Computed values

According to r2SCAN, Ti$_2$ReB$_2$ (P4/mbm, #127) has a wavelength of the reflectance dip of 520 nm and a reflectivity at the dip wavelength of 46 %.
At the r2SCAN level, Y$_4$CPS$_2$ (P2/m, #10) shows a wavelength of the reflectance dip of 410 nm and a reflectivity at the dip wavelength of 23 %.
At the r2SCAN level, Y6C2OSe3 (C2/m) shows a wavelength of the reflectance dip of 410 nm and a reflectivity at the dip wavelength of 20 %.
According to r2SCAN, Rh$_2$FeSi (I4/mmm, #139) has a wavelength of the reflectance dip of 650 nm and a reflectivity at the dip wavelength of 48 %.
At the r2SCAN level, PaC (Fm-3m, #225) shows a wavelength of the reflectance dip of 510 nm and a reflectivity at the dip wavelength of 35 %.
At the r2SCAN level, Ca$_2$PtAu (P2$_1$/m, #11) shows a wavelength of the reflectance dip of 470 nm and a reflectivity at the dip wavelength of 41 %.
According to r2SCAN, Ag$_8$Te$_2$S (C2/m, #12) has a wavelength of the reflectance dip of 630 nm and a reflectivity at the dip wavelength of 33 %.
According to r2SCAN+rVV10, Y$_8$Sb$_3$Te$_4$S (R-3m, #166) has a wavelength of the reflectance dip of 720 nm and a reflectivity at the dip wavelength of 24 %.
According to r2SCAN, RhZn$_2$Al (I-4m2, #119) has a wavelength of the reflectance dip of 550 nm and a reflectivity at the dip wavelength of 42 %.
At the r2SCAN level, Ca$_2$TiRh$_5$B$_2$ (P4/mbm, #127) shows a wavelength of the reflectance dip of 660 nm and a reflectivity at the dip wavelength of 46 %.
At the r2SCAN level, BaNb$_4$O$_5$F (P4/mmm, #123) shows a wavelength of the reflectance dip of 480 nm and a reflectivity at the dip wavelength of 28 %.
According to r2SCAN, Ca$_2$ZnIn (P4/mmm, #123) has a wavelength of the reflectance dip of 550 nm and a reflectivity at the dip wavelength of 52 %.
At the r2SCAN level, Ag6Te2Se (C2/m) shows a wavelength of the reflectance dip of 480 nm and a reflectivity at the dip wavelength of 31 %.
According to r2SCAN, Ti$_3$NbAl$_3$ (P6$_3$/m, #176) has a wavelength of the reflectance dip of 520 nm and a reflectivity at the dip wavelength of 53 %.
At the r2SCAN+rVV10 level, Y$_2$N (R-3m, #166) shows a wavelength of the reflectance dip of 450 nm and a reflectivity at the dip wavelength of 22 %.
According to r2SCAN, Ba4CaAl5Sn (P-6m2) has a wavelength of the reflectance dip of 440 nm and a reflectivity at the dip wavelength of 49 %.
According to r2SCAN, PrOsPO (P4/nmm, #129) has a wavelength of the reflectance dip of 400 nm and a reflectivity at the dip wavelength of 32 %.
At the r2SCAN level, YCuZn$_{11}$ (C2/m, #12) shows a wavelength of the reflectance dip of 570 nm and a reflectivity at the dip wavelength of 59 %.
At the r2SCAN+rVV10 level, Ti2IrS6 (C2/m) shows a wavelength of the reflectance dip of 400 nm and a reflectivity at the dip wavelength of 32 %.
At the r2SCAN level, Cu2Al (Cmcm) shows a wavelength of the reflectance dip of 620 nm and a reflectivity at the dip wavelength of 42 %.
At the r2SCAN level, La$_2$MgRh$_2$ (Immm, #71) shows a wavelength of the reflectance dip of 490 nm and a reflectivity at the dip wavelength of 47 %.
According to r2SCAN, Hf2TaZn (P4/mmm) has a wavelength of the reflectance dip of 700 nm and a reflectivity at the dip wavelength of 49 %.
At the r2SCAN+rVV10 level, Zr$_2$GaTe (Cmcm, #63) shows a wavelength of the reflectance dip of 410 nm and a reflectivity at the dip wavelength of 40 %.
At the r2SCAN level, CaSc3S4 (Cmmm) shows a wavelength of the reflectance dip of 470 nm and a reflectivity at the dip wavelength of 3 %.
According to r2SCAN, Ti$_4$Ru$_3$Zn (Pmmm, #47) has a wavelength of the reflectance dip of 550 nm and a reflectivity at the dip wavelength of 55 %.
At the r2SCAN level, Hf$_2$CSb (R-3m, #166) shows a wavelength of the reflectance dip of 400 nm and a reflectivity at the dip wavelength of 36 %.
At the r2SCAN level, La$_5$AgAl$_4$ (P4/mmm, #123) shows a wavelength of the reflectance dip of 550 nm and a reflectivity at the dip wavelength of 56 %.
At the r2SCAN level, TiTaRh$_6$ (P4/mmm, #123) shows a wavelength of the reflectance dip of 740 nm and a reflectivity at the dip wavelength of 57 %.
At the r2SCAN level, SrY$_2$AgAu$_2$In$_3$ (Amm2, #38) shows a wavelength of the reflectance dip of 520 nm and a reflectivity at the dip wavelength of 49 %.
According to r2SCAN, V$_3$WMn$_2$ (P4/mmm, #123) has a wavelength of the reflectance dip of 480 nm and a reflectivity at the dip wavelength of 52 %.
At the r2SCAN level, BaNi2Sn2 (P4/nmm) shows a wavelength of the reflectance dip of 400 nm and a reflectivity at the dip wavelength of 31 %.
According to r2SCAN, Ti$_2$IrPd (P4/mmm, #123) has a wavelength of the reflectance dip of 470 nm and a reflectivity at the dip wavelength of 49 %.